{"compound": "calcite-type MnCO3", "system": "(10-14) surface", "method": "r2SCAN+U", "VBM depth below vacuum [eV]": 6.15}
{"compound": "Al2SnTe", "space_group": "I-42d", "system": "(110) surface", "method": "r2SCAN+rVV10", "VBM depth below vacuum [eV]": 4.85}
{"compound": "Mn3V2O8", "space_group": "Cmce", "system": "(130) surface", "method": "r2SCAN+U+rVV10", "VBM depth below vacuum [eV]": 6.55}
{"compound": "ScAlF6", "space_group": "Fm-3m", "system": "(100) surface", "method": "r²SCAN", "VBM depth below vacuum [eV]": 10.34}
{"compound": "SbO2", "space_group": "Pnna", "system": "(010) surface", "method": "r²SCAN", "VBM depth below vacuum [eV]": 5.69}
{"compound": "KPrO2", "space_group": "R-3m", "system": "(10-14) surface", "method": "r²SCAN", "remark": "4f levels left out", "VBM depth below vacuum [eV]": 3.86}
{"compound": "Ba2CoGe2O7", "space_group": "P-421m", "system": "(201) surface", "method": "r²SCAN", "VBM depth below vacuum [eV]": 4.63}
{"compound": "stannite Cu2ZnGeS4", "space_group": "I-42m", "system": "(001) surface", "method": "r²SCAN", "VBM depth below vacuum [eV]": 4.92}
{"compound": "antifluorite K2O", "system": "(111) surface", "method": "r²SCAN", "VBM depth below vacuum [eV]": 2.03}
{"compound": "Na2Mn(SO4)2", "space_group": "C2/c", "system": "(001) surface", "method": "r2SCAN+U", "VBM depth below vacuum [eV]": 6.18}
{"compound": "sulvanite-type Cu3TaTe4", "system": "(100) surface", "method": "r2SCAN+rVV10", "VBM depth below vacuum [eV]": 4.54}
{"compound": "BaMgF4", "space_group": "Cmc21", "system": "(010) surface", "method": "r²SCAN", "VBM depth below vacuum [eV]": 8.52}
{"compound": "CaSn4Te5", "space_group": "I4/mmm", "system": "(110) surface", "method": "r2SCAN+rVV10", "VBM depth below vacuum [eV]": 4.38}
{"compound": "MnWO4", "space_group": "P2/c", "system": "(010) surface", "method": "r2SCAN+U", "VBM depth below vacuum [eV]": 6.04}
{"compound": "As2TeSe6", "space_group": "C2/m", "system": "(310) surface", "method": "r2SCAN+D4", "VBM depth below vacuum [eV]": 5.50}
{"compound": "AgZnGaSe3", "space_group": "I-42d", "system": "(110) surface", "method": "r²SCAN", "VBM depth below vacuum [eV]": 5.91}
{"compound": "K3Au3Sb2", "space_group": "R-3m", "system": "(0001) surface", "method": "r2SCAN+rVV10", "VBM depth below vacuum [eV]": 3.14}
{"compound": "KGdPdO3", "space_group": "C2/m", "system": "(001) surface", "method": "r²SCAN", "VBM depth below vacuum [eV]": 2.33}
{"compound": "Ag2MgSiS4", "space_group": "I-42m", "system": "(001) surface", "method": "r2SCAN+rVV10", "VBM depth below vacuum [eV]": 5.23}
{"compound": "zincblende MgTe", "system": "(110) surface", "method": "r²SCAN", "VBM depth below vacuum [eV]": 6.10}
{"compound": "K3V5O14", "space_group": "P31m", "system": "(10-10) surface", "method": "r²SCAN", "VBM depth below vacuum [eV]": 7.11}
{"compound": "Th2N2Te", "space_group": "I4/mmm", "system": "(001) surface", "method": "r2SCAN+rVV10", "VBM depth below vacuum [eV]": 6.00}
{"compound": "Mg18Zn18TeSe17S18", "space_group": "P3m1", "system": "(11-20) surface", "method": "r²SCAN", "VBM depth below vacuum [eV]": 6.13}
{"compound": "LaCdAsO", "space_group": "P4/nmm", "system": "(102) surface", "method": "r2SCAN+rVV10", "VBM depth below vacuum [eV]": 3.72}
{"compound": "BaAgScTe3", "space_group": "Cmcm", "system": "(130) surface", "method": "r²SCAN", "VBM depth below vacuum [eV]": 4.32}
{"compound": "KLiSe", "space_group": "P4/nmm", "system": "(001) surface", "method": "r²SCAN", "VBM depth below vacuum [eV]": 3.00}
{"compound": "MnSnF4", "space_group": "P-1", "system": "(001) surface", "method": "r2SCAN+U", "VBM depth below vacuum [eV]": 5.81}
{"compound": "NaSCN", "space_group": "Pnma", "system": "(011) surface", "method": "r2SCAN+rVV10", "VBM depth below vacuum [eV]": 6.09}
{"compound": "low-temperature argyrodite Ag9GaSe6", "system": "(110) surface", "method": "r2SCAN+rVV10", "VBM depth below vacuum [eV]": 5.65}
{"compound": "K2HgO2", "space_group": "I4/mmm", "system": "(110) surface", "method": "r2SCAN+rVV10", "VBM depth below vacuum [eV]": 4.29}
{"compound": "InAlSe3", "space_group": "P61", "system": "(11-20) surface", "method": "r2SCAN+rVV10", "VBM depth below vacuum [eV]": 6.07}
{"compound": "Cs3BAs2", "space_group": "C2/c", "system": "(11-1) surface", "method": "r²SCAN", "VBM depth below vacuum [eV]": 2.78}